DFT results

Co₃Ni₃W₂ in R32, (101̄0) facet, 3.9 Å film by r2SCAN+rVV10 (remark: doubtful: it includes the strain energy of another functional's geometry) => surface energy 2.86 J/m2
C₅Y₄ in Pbam, Hf_Y defect (5-fold site), 1 in 16 by r2SCAN => substitution energy -0.44 eV
GdYSc2O6 in Pmn21 by r2SCAN => electron effective mass 2.68 m_e
Ni₂Ti₂Zn₃ in R3̄m, Co_Ni defect, 1 in 8 by HSE06 => substitution energy 0.66 eV
Al₅Co₄Ni in P4/mmm, (110) facet, 6.0 Å film by MEAM (force field) => surface energy 1.63 J/m2
Th2NBiO in I-4m2 by PBEsol => bulk modulus 101 GPa
CrIr2Rh in I-4m2, (100) surface, 3.8 Å film by r2SCAN (remark: doubtful) => magnetic moment 0.69 μB/atom
W3MoS2Te6 in Pmm2, neutral S-on-Mo antisite, 48-atom cell by rVV10 => computed gap between filled and empty levels 0.016 eV